Simulation summary

Ga2SeSTe (Cc) by HSE06 → enthalpy of mixing ΔH_mix from the I41md end members Ga2Se2Te and Ga2S2Te 0.501 meV atom⁻¹